Computed values

Task: estimate the AFQMC on cohesion (with the RPA's size correction) result for Rb2GeTeO6 [R3].
Answer: auxiliary-field QMC cohesive energy E_coh 4.07 eV per atom and relative correlation contribution to the cohesive energy 53 %

Task: estimate the AFQMC on cohesion (with the RPA's size correction) result for CsAlO2 [Fd-3m].
Answer: auxiliary-field QMC cohesive energy E_coh 5.30 eV per atom and relative correlation contribution to the cohesive energy 33 %

Task: estimate the AFQMC on cohesion (with the RPA's size correction) result for BaBe2(BO3)2 [C2/m].
Answer: auxiliary-field QMC cohesive energy E_coh 6.40 eV per atom and relative correlation contribution to the cohesive energy 26 %

Q: What does AFQMC on cohesion (with the RPA's size correction) give for B2CN2 [R3m]?
A: The auxiliary-field QMC cohesive energy E_coh is 6.85 eV per atom and the relative correlation contribution to the cohesive energy is 31 %.